Calculated properties

When tellurium replacing bromine (next to 2 Ca) in monoclinic Br4CaRb2 [C2/m, #12] (on 1 of 20 sublattice sites) is calculated with r2SCAN (remark: doubtful: two programs disagree under PBEsol), the largest local magnetic moment (spin contribution) is 0.635 μ_B.
When a 2D sheet of trigonal Br6Li2Re [P-31m, #162] (number of layers: 2) is calculated with PBEsol (remark: not the ground state), the largest local magnetic moment (spin contribution) is 2.538 μ_B.
We ran PBEsol+SOC on monoclinic Br2FeH4O2 [C2/m, #12] and found that its largest local magnetic moment (spin contribution) is 3.522 μ_B and its highest atom-resolved orbital moment mL in absolute value is 0.109 μ_B.
We ran PBEsol on rhombohedral GdOPZn [R-3m, #166] and found that its largest local magnetic moment (spin contribution) is 6.834 μ_B.
We ran r2SCAN+D3(BJ) on indium replacing lead in rhombohedral BaC2F2O6Pb2 [R-3m, #166] (on 1 of 8 sublattice sites) (remark: doubtful: the result may have an error that comes from the set-up or the analysis) and found that its largest local magnetic moment (spin contribution) is 0.180 μ_B.
When monoclinic CeKS4Si [P21/m, #11] is calculated with LDA+U, the largest local magnetic moment (spin contribution) is 0.994 μ_B.
When tetragonal CsIrO4Rb2 [I-4m2, #119] is calculated with r2SCAN, the largest local magnetic moment (spin contribution) is 0.784 μ_B.
When a neutral phosphorus vacancy (site 6 of 7) in rhombohedral Al6BP7 [R3m, #160] (simulation box of 42 atoms) is calculated with r2SCAN (remark: doubtful), the largest local magnetic moment (spin contribution) is 0.332 μ_B.
We ran SCAN+rVV10 on monoclinic Mn3NaO6 [C2/m, #12] and found that its largest local magnetic moment (spin contribution) is 2.470 μ_B.
When the orthorhombic CrS3Th(0 0 1) surface [Pnma, #62] (5.8 Å thick film) is calculated with HSE06 (remark: not the ground state), the largest local magnetic moment (spin contribution) is 3.372 μ_B.
When cubic Cs2F6MnZn [Fm-3m, #225] is calculated with optPBE-vdW, the largest local magnetic moment (spin contribution) is 4.556 μ_B.
When a neutral antimony vacancy in orthorhombic As2Ga4PSb [Amm2, #38] (simulation box of 32 atoms) is calculated with r2SCAN (remark: doubtful: the result may have an error that comes from the set-up or the analysis), the largest local magnetic moment (spin contribution) is 0.097 μ_B.
When the tetragonal Cu2F8Zr(1 0 1) surface [I422, #97] (14.1 Å thick film) is calculated with r2SCAN, the largest local magnetic moment (spin contribution) is 0.787 μ_B.
We ran DSH on Ir substituting for Sr (10-fold site) in Sr3V2O8 [R-3m] (1 in 6) (remark: doubtful: differences from other cells or methods may come from unequal k-meshes, smearings or other settings) and found that its largest local magnetic moment (spin contribution) is 2.117 μ_B.
When NiRh2O4 [I41/amd] is calculated with r2SCAN, the largest local magnetic moment (spin contribution) is 1.492 μ_B.
When the tetragonal CoTi4Zr(1 1 0) surface [P4/mmm, #123] (8.3 Å thick film) is calculated with PBEsol (remark: doubtful), the largest local magnetic moment (spin contribution) is 0.000 μ_B.
We ran PBEsol+SOC on neutral interstitial hydrogen in monoclinic Fr2Te2Zn [C2/c, #15] (simulation box of 30 atoms) (remark: doubtful: differences from other cells or methods may come from unequal k-meshes, smearings or other settings) and found that its largest local magnetic moment (spin contribution) is 0.233 μ_B.
When the tetragonal ClMoO5PRb(1 0 0) surface [P4/nmm, #129] (9.7 Å thick film) is calculated with HSE06, the largest local magnetic moment (spin contribution) is 0.903 μ_B.
When HfMn4Al [F-43m] is calculated with mBEEF (remark: doubtful), the largest local magnetic moment (spin contribution) is 0.933 μ_B.
When the (0001) surface of MnFe2Ni2 [R-3m] (12.0 Å film) is calculated with HSE06, the largest local magnetic moment (spin contribution) is 4.038 μ_B.
We ran HSE06 on tetragonal GeMnNV2 [I4/mcm, #140] (remark: doubtful) and found that its largest local magnetic moment (spin contribution) is 3.706 μ_B.
When a neutral lithium vacancy (site 5 of 5) in monoclinic Li8O16Se3Te [P2, #3] (simulation box of 28 atoms) is calculated with r2SCAN (remark: doubtful: the cell, or its vacuum, may be too small for this result), the largest local magnetic moment (spin contribution) is 0.432 μ_B.
We ran HSE06 on the tetragonal BCo2Ni(1 1 0) surface [I-4, #82] (11.8 Å thick film) and found that its largest local magnetic moment (spin contribution) is 2.103 μ_B.
When cubic Ba2MnS6U [Fm-3m, #225] is calculated with PBEsol (remark: doubtful), the largest local magnetic moment (spin contribution) is 3.639 μ_B.
We ran EV93 on a neutral H interstitial in Cs2PbCl2At2 [I4/mmm] (35-atom cell) (remark: doubtful: differences from other cells or methods may come from unequal k-meshes, smearings or other settings) and found that its largest local magnetic moment (spin contribution) is 0.337 μ_B.
We ran PBEsol on GdBiS3 [Cm] and found that its largest local magnetic moment (spin contribution) is 6.764 μ_B.
When monoclinic Br4Mo [C2/m, #12] is calculated with r2SCAN, the largest local magnetic moment (spin contribution) is 0.827 μ_B.
When orthorhombic AgCuF3 [Pnma, #62] is calculated with AM05, the largest local magnetic moment (spin contribution) is 0.033 μ_B.
We ran r2SCAN+D3(BJ) on trigonal AgF6KRu [P312, #149] and found that its largest local magnetic moment (spin contribution) is 1.343 μ_B.
We ran TASK on a neutral gallium vacancy (site 2 of 8) in triclinic Ga8S5Se3 [P1, #1] (simulation box of 32 atoms) and found that its largest local magnetic moment (spin contribution) is 0.310 μ_B.
We ran HSEsol on the trigonal Co3FePd2(10-10) surface [P-3m1, #164] (4.5 Å thick film) and found that its largest local magnetic moment (spin contribution) is 3.298 μ_B.
When Mg11CrSi12O36 [Imm2] is calculated with LDA+U, the largest local magnetic moment (spin contribution) is 3.676 μ_B.